Within HSE06+SOC, BaSi7P10 [P1, triclinic] is found to have an intrinsic carrier concentration at 900 K of 3e+16 cm⁻³.

tin(IV) selenide [Fd-3m, cubic] was studied in r2SCAN+SOC (remark: The undoped crystal's own electrons and holes change the coefficient by 10 μV/K or more up to 10¹⁹ per cm³ at 600 K and up to 10²⁰ at 900 K, and the second set's often at heavier doping and lower temperature too. Those values, of which some even have their sign reversed, hang on the gap, and on giving electrons and holes the same relaxation time. r2SCAN usually makes a gap too narrow. HSE06 gives these bands a gap of 0.92 eV), where its intrinsic carrier concentration at room temperature equals 1e+15 cm⁻³, its intrinsic carrier concentration at 600 K equals 8.6e+17 cm⁻³ and its intrinsic carrier concentration at 900 K equals 1e+19 cm⁻³.

Within HSE06+SOC, Bi4TeS5 [C2/m, monoclinic] is found to have an intrinsic carrier concentration at room temperature of 1.4e+16 cm⁻³, an intrinsic carrier concentration at 600 K of 1.7e+18 cm⁻³ and an intrinsic carrier concentration at 900 K of 1.1e+19 cm⁻³.

Within HSE06+SOC, kermesite (antimony oxysulfide) is found to have an intrinsic carrier concentration at 900 K of 1.3e+15 cm⁻³.

Within HSE06+SOC, TlCuHfSe3 [Cmcm] is found to have an intrinsic carrier concentration at 600 K of 1.1e+15 cm⁻³ and an intrinsic carrier concentration at 900 K of 1.1e+17 cm⁻³.

Within r2SCAN+SOC, AuAgSr2O4 [C2/m, monoclinic] is found to have an intrinsic carrier concentration at 900 K of 1.2e+16 cm⁻³.

Within HSE06+SOC, ZrBiAgS4 [Imma, orthorhombic] is found to have an intrinsic carrier concentration at 900 K of 2.4e+16 cm⁻³.

Ca2Mg2As2O [I4/mmm] was studied in r2SCAN+SOC, where its intrinsic carrier concentration at 900 K equals 1.5e+16 cm⁻³.